Calculations on a Ni atom (bonded to 4 C, and to 3 Ru of the surface) of intact adsorbed NiCp2 on bare Ru(0001) surface (surface concentration Γ = 0.99 nm⁻²) with r2SCAN ΔSCF on r2SCAN+rVV10 geometries (remark: its lab check passed, but had no case like this; partly dissociated, with a bond stretched by over 18%; its calibration, in a metal, may not carry over; less sure for a transition metal in a compound) yield a Ni 2p3/2 core-level binding energy relative to EF (calibrated against one experimental peak) of 852.55 eV.

With r2SCAN ΔSCF on r2SCAN+rVV10 geometries, we obtain for a surface Ni atom (bonded to H and 9 Ni; level with the adsorbate-free surface's top heavy atom; one of 2 alike) beside the adsorbed product of the step N2H4 → NHNH2* + H* (N2H4 dissociates at a bond to H) on bare Ni(111) surface (surface concentration Γ = 1.20 nm⁻²) (remark: its calibration, in a metal, may not carry over; the product may have lower forms; about the mean of a spin-split line) a Ni 2p3/2 core-level binding energy relative to EF (calibrated against one experimental peak) of 851.95 eV.

With r2SCAN ΔSCF on r2SCAN+rVV10 geometries, we obtain for a Ni atom (in C3NiO3; bonded to 3 C, and to 3 Cu of the surface) of the adsorbed product of the step Ni(CO)4 → Ni(CO)3* + CO* on bare Cu(111) (coverage 1.14 per nm²) (remark: its lab check passed, but had no case like this; its calibration, in a metal, may not carry over; the product may have lower forms; less sure for a transition metal in a compound) a Ni 2p3/2 core-level binding energy relative to EF (calibrated against one experimental peak) of 854.17 eV.